rhombohedral ScGaO₃ [R-3c] was studied in DFT (PBEsol), where its atomic volume equals 10.3 Å³ per atom.
Ba2OSe [P4/nmm] was studied in HSE06 hybrid DFT, where its atomic volume equals 29.5 Å³ per atom.
tetragonal Ba₂AgIn₄Al₃ [P-4m2] was studied in BEEF-vdW, where its atomic volume equals 27.6 Å³ per atom.
rhombohedral PbZn₃S₄ [R3m] was studied in r2SCAN meta-GGA, where its atomic volume equals 22.6 Å³ per atom.
monoclinic ordered Ge₀.₅Si₂Sn₀.₅C₂ [Cm] was studied in DFT (PBEsol), where its atomic volume equals 13.0 Å³ per atom.
Within rev-vdW-DF2, trigonal Hf₃S₂Se₂Te₂ [P3m1] is found to have an atomic volume of 25.5 Å³ per atom.
PtRh3Al4 [Im-3m] was studied in r2SCAN meta-GGA, where its atomic volume equals 13.5 Å³ per atom.
Within r2SCAN meta-GGA, rhombohedral Rb₃VSeTe₃ [R3m] is found to have an atomic volume of 40.9 Å³ per atom.
Within PET-OMat-S (machine-learned potential), tetragonal MgSc₃Pt₂ [P4/mmm] is found to have an atomic volume of 19.5 Å³ per atom.
rhombohedral ordered Sn₀.₇₅Ge₀.₂₅Te [R3m] was studied in DFT (PBEsol), where its atomic volume equals 30.3 Å³ per atom.
Within DFT (PBEsol), tetragonal InAl₄N₂As₃ [I-4m2] is found to have an atomic volume of 17.6 Å³ per atom.
Within r2SCAN meta-GGA, monoclinic AlGaSSe₂ [Cm] (Cm order with 57% unlike pairs) is found to have an atomic volume of 24.3 Å³ per atom.